Calculations on FeAu₅ (space group Cmmm) with HSE06 yield a lowest Γ-point phonon frequency excluding acoustic modes (imaginary reported as negative) of 57.57 cm-1.
With MACE-MPA-0 (machine-learned potential), we obtain for CaAgInSe₃ (space group Cm) a lowest Γ-point phonon frequency excluding acoustic modes (imaginary reported as negative) of 23.19 cm-1.
With PET-MAD-S 1.6 (machine-learned potential), we obtain for InAl3P2SbAs (space group Amm2) (at 3 GPa) a lowest Γ-point phonon frequency excluding acoustic modes (imaginary reported as negative) of 34.60 cm-1.
Calculations on Ti₃Ni₂Ga (space group P4/mmm) with PET-OMat-S (machine-learned potential) yield a lowest Γ-point phonon frequency excluding acoustic modes (imaginary reported as negative) of 83.65 cm-1.